## Rb$_2$NaBi (P6$_3$/mmc)
DFT-LDA results
lowest zone-center optical phonon frequency (negative if imaginary): 28.96 cm-1

## C$_6$H$_4$ClNO$_2$ (P1), at 2 GPa
PET-OMat-S+D3(BJ) (machine-learned potential) results
lowest zone-center optical phonon frequency (negative if imaginary): 66.19 cm-1

## Ru$_3$Ni (P4/mmm)
r2SCAN meta-GGA results
lowest zone-center optical phonon frequency (negative if imaginary): 142.7 cm-1

## Ti$_{10}$Zn$_8$InGa (I4/mmm)
PET-MAD-S 1.6 (machine-learned potential) results
lowest zone-center optical phonon frequency (negative if imaginary): 61.56 cm-1

## Fe$_2$IrAl$_3$ (P4/mmm)
PET-OMat-S (machine-learned potential) results
lowest zone-center optical phonon frequency (negative if imaginary): 121.3 cm-1

## GeAs$_2$S$_2$Te$_2$ (Pmm2)
PET-OMat-S (machine-learned potential) results
lowest zone-center optical phonon frequency (negative if imaginary): -191.9 cm-1

## NbRuCu (I4mm)
SG4 results
lowest zone-center optical phonon frequency (negative if imaginary): 174.1 cm-1

## silver copper sulfide (Cmcm), -3% biaxial strain in the (001) plane
DFT (PBEsol) results
lowest zone-center optical phonon frequency (negative if imaginary): 35.12 cm-1

## Nb2Fe3Co (P63/mmc)
MACE-MPA-0 (machine-learned potential) results
lowest zone-center optical phonon frequency (negative if imaginary): 77.62 cm-1

## YSc$_2$InAs (P4/mmm)
SevenNet-0 (machine-learned potential) results
lowest zone-center optical phonon frequency (negative if imaginary): -66.87 cm-1

## YRh2GaPb (P4/nmm)
r2SCAN meta-GGA results
lowest zone-center optical phonon frequency (negative if imaginary): 37.29 cm-1

## VTaS4 (P2/c)
r2SCAN meta-GGA results
lowest zone-center optical phonon frequency (negative if imaginary): -75.74 cm-1

## Hf$_2$GaC (R3m)
HSE06 hybrid DFT results
lowest zone-center optical phonon frequency (negative if imaginary): 100.2 cm-1

## Hf$_2$PtNiSi$_2$ (R3m)
PET-OMat-S (machine-learned potential) results
lowest zone-center optical phonon frequency (negative if imaginary): 90.11 cm-1

## C$_{36}$H$_{22}$Br$_3$N$_{10}$ (P$\bar{1}$)
MACE-MPA-0+D3(BJ) (machine-learned potential) results
lowest zone-center optical phonon frequency (negative if imaginary): 32.34 cm-1

## palladium(II) sulfide (P6$_3$/mmc), +2% biaxial strain in the (0001) plane
r2SCAN meta-GGA results
lowest zone-center optical phonon frequency (negative if imaginary): 71.88 cm-1

## Fe2Pt2MnNi2 (C2/m)
PET-OMat-S (machine-learned potential) results
lowest zone-center optical phonon frequency (negative if imaginary): 110.4 cm-1

## Hf$_3$Rh (Pm$\bar{3}$n)
PET-OMat-S (machine-learned potential) results
lowest zone-center optical phonon frequency (negative if imaginary): 46.20 cm-1

## magnesium acetylide (I4/mmm)
PET-OMAD-S (machine-learned potential) results
lowest zone-center optical phonon frequency (negative if imaginary): 142.2 cm-1

## Hf3ZrP4O2 (Amm2)
MACE-MPA-0 (machine-learned potential) results
lowest zone-center optical phonon frequency (negative if imaginary): -58.14 cm-1

## MnSnCl$_6$ (P312)
r2SCAN meta-GGA results
remark: not the ground state
lowest zone-center optical phonon frequency (negative if imaginary): 82.31 cm-1

## ordered Hg$_{0.2}$Zn$_{0.8}$S (I$\bar{4}$)
PET-OMat-S+D3(BJ) (machine-learned potential) results
lowest zone-center optical phonon frequency (negative if imaginary): 56.56 cm-1

## ZrMnRhGe (F$\bar{4}$3m)
PET-OMat-S+D3(BJ) (machine-learned potential) results
lowest zone-center optical phonon frequency (negative if imaginary): 188.8 cm-1

## Si$_5$Se$_6$ (C2/m)
MACE-MPA-0 (machine-learned potential) results
lowest zone-center optical phonon frequency (negative if imaginary): -40.49 cm-1

## SnGe$_2$SSe$_2$ (P3m1)
DFT (PBEsol) results
lowest zone-center optical phonon frequency (negative if imaginary): 24.09 cm-1

## P4SO6 (P21/c), at 3 GPa
r²SCAN+D3(BJ) results
lowest zone-center optical phonon frequency (negative if imaginary): 57.79 cm-1

## TaMo4Ni (P3m1)
SevenNet-0 (machine-learned potential) results
remark: doubtful: it relaxed to a cell whose proportions differ from the given one's by over 8%
lowest zone-center optical phonon frequency (negative if imaginary): -80.01 cm-1

## CaGaAlSe$_2$TeS (P1)
PET-OMAD-S+D3(BJ) (machine-learned potential) results
lowest zone-center optical phonon frequency (negative if imaginary): 47.10 cm-1

## ZnGa5 (Cmmm)
SevenNet-0 (machine-learned potential) results
remark: doubtful: it relaxed to a cell whose proportions differ from the given one's by over 8%
lowest zone-center optical phonon frequency (negative if imaginary): 29.31 cm-1

## BiCuO$_2$ (R$\bar{3}$m)
r2SCAN meta-GGA results
lowest zone-center optical phonon frequency (negative if imaginary): 16.24 cm-1

## PtAuSe$_2$ (P2/m)
MACE-MPA-0 (machine-learned potential) results
lowest zone-center optical phonon frequency (negative if imaginary): 29.58 cm-1

## ScAg$_2$Zn (Fm$\bar{3}$m)
PET-MAD-S 1.6 (machine-learned potential) results
lowest zone-center optical phonon frequency (negative if imaginary): 102.8 cm-1